Calculated properties

NbNi in No. 123
functional: vdW-DF3-opt2
average DOS within approximately ±0.2 eV of the Fermi level: 0.934 states/eV per atom
mean carrier speed at the Fermi energy: 4.334 10⁵ m/s

CsRbAuF₆ in No. 8, under biaxial strain of +3% in the (010) plane
functional: DFT-r2SCAN
remark: doubtful: the average over energy may be far from the value at the Fermi level itself, and can even change the other way
average DOS within approximately ±0.2 eV of the Fermi level: 0.602 states/eV per atom

Pt₃TeS₂Se₃ in No. 8, uniaxial strain ε = -3% along [010]
functional: vdW-DF3-opt1
average DOS within approximately ±0.2 eV of the Fermi level: 0.114 states/eV per atom

MnPd5 in P4/mmm
functional: DFT-PBEsol
remark: not the ground state
average DOS within approximately ±0.2 eV of the Fermi level: 1.375 states/eV per atom
degree of spin polarisation around EF: 19.81 %
Hill-averaged shear modulus GH: 58.77 GPa
Young's modulus (Voigt–Reuss–Hill average): 159.4 GPa
stiffness matrix element C11: 279.1 GPa
stiffness matrix element C12: 105.5 GPa

Ga₄PN₂Sb in No. 115
functional: r2SCAN-L
average DOS within approximately ±0.2 eV of the Fermi level: 0.253 states/eV per atom

ZrRuNiIn in F-43m
functional: optB88-vdW
average DOS within approximately ±0.2 eV of the Fermi level: 0.758 states/eV per atom
mean carrier speed at the Fermi energy: 3.525 10⁵ m/s

Ti₆InSn₂ in No. 189
functional: DFT (LDA)
average DOS within approximately ±0.2 eV of the Fermi level: 0.787 states/eV per atom

V5Sn in Cmmm
functional: r2SCAN+SOC
average DOS within approximately ±0.2 eV of the Fermi level: 0.864 states/eV per atom

MgLaCuAu in No. 160, same cell size and shape as MgLaPtAu
functional: DFT-HSE06
average DOS within approximately ±0.2 eV of the Fermi level: 0.617 states/eV per atom
mean carrier speed at the Fermi energy: 5.596 10⁵ m/s

SrHg₃Ga in No. 107, uniaxial strain ε = +1.5% along [100]
functional: DFT-HSE06
average DOS within approximately ±0.2 eV of the Fermi level: 0.384 states/eV per atom
strain energy: 1.236 meV per atom
σ (uniaxial, tension positive): 0.826 GPa

CrMn2Ni in P4/mmm, +1.5% uniaxial strain along [100]
functional: DFT-PBEsol
remark: doubtful
average DOS within approximately ±0.2 eV of the Fermi level: 0.902 states/eV per atom
mean carrier speed at the Fermi energy: 2.084 10⁵ m/s
degree of spin polarisation around EF: -50.11 %
maximum local spin moment: 2.482 μ_B
strain energy: 0.691 meV per atom
σ (uniaxial, tension positive): 1.525 GPa

TiMo₅AlAg in No. 25
functional: rev-vdW-DF2
average DOS within approximately ±0.2 eV of the Fermi level: 0.942 states/eV per atom

WNi3In2 in P4/mmm
functional: DFT (LDA)
average DOS within approximately ±0.2 eV of the Fermi level: 0.644 states/eV per atom
Hill-averaged shear modulus GH: 61.93 GPa
Young's modulus (Voigt–Reuss–Hill average): 167.5 GPa
stiffness matrix element C11: 247.4 GPa
stiffness matrix element C12: 161.1 GPa
stiffness matrix element C13: 166.4 GPa

NiBi2 in C2/m, +1.6% uniaxial strain along [001]
functional: vdW-DF2
average DOS within approximately ±0.2 eV of the Fermi level: 0.484 states/eV per atom

HfMg in No. 129, same cell size and shape as HfCd
functional: optPBE-vdW
average DOS within approximately ±0.2 eV of the Fermi level: 0.631 states/eV per atom

ordered In₀.₂₅Al₀.₇₅As in No. 139
functional: DFT-HSE06
average DOS within approximately ±0.2 eV of the Fermi level: 0.396 states/eV per atom

Zr5C2N3 in P-6m2, on the lattice of Nb5C2N3
functional: DFT-PBEsol
average DOS within approximately ±0.2 eV of the Fermi level: 0.462 states/eV per atom

NbRh2 in P63/mmc
functional: N12
average DOS within approximately ±0.2 eV of the Fermi level: 1.031 states/eV per atom

ZrAgAu₄ in No. 216, same cell size and shape as ZrAgCu₄
functional: DFT-HSE06
average DOS within approximately ±0.2 eV of the Fermi level: 0.298 states/eV per atom

Zr₂AuAg in No. 123
functional: vdW-DF3-opt2
average DOS within approximately ±0.2 eV of the Fermi level: 1.063 states/eV per atom
mean carrier speed at the Fermi energy: 4.542 10⁵ m/s

TiW₂ in No. 227
functional: DFT-PBEsol
average DOS within approximately ±0.2 eV of the Fermi level: 0.475 states/eV per atom
Drude plasma energy ħω_p averaged over directions: 4.632 eV
mean ρ0 × λ over crystal directions: 15.08 10⁻¹⁶ Ω m²

MoTa₃ in No. 71, at p = 8 GPa
functional: DFT (LDA)
average DOS within approximately ±0.2 eV of the Fermi level: 0.874 states/eV per atom
mean carrier speed at the Fermi energy: 5.197 10⁵ m/s

CaLi₂In in No. 225, same cell size and shape as CaAu₂In
functional: AM05
average DOS within approximately ±0.2 eV of the Fermi level: 0.662 states/eV per atom
mean carrier speed at the Fermi energy: 4.037 10⁵ m/s

Pd2AgCu3 in P4/mmm
functional: BEEF-vdW
average DOS within approximately ±0.2 eV of the Fermi level: 0.246 states/eV per atom